{"compound": "FePt2Ni", "space_group": "P4/mmm", "system": "+2% [001] uniaxial strain", "method": "DFT-LDA", "magnetic moment per atom [μ_B/atom]": 1.14}
{"compound": "hexagonal BaVSe3", "space_group": "P63/mmc", "system": "ferromagnetic", "method": "DFT (PBE)", "magnetic moment per atom [μ_B/atom]": 0.17}
{"compound": "NaCuVO4", "space_group": "P4322", "method": "PBE+U", "magnetic moment per atom [μ_B/atom]": 0.14}
{"compound": "HfVSe4", "system": "freestanding sheet, uniaxial ε = +0.5% along the shortest lattice translation", "method": "DFT (PBEsol)", "magnetic moment per atom [μ_B/atom]": 0.19}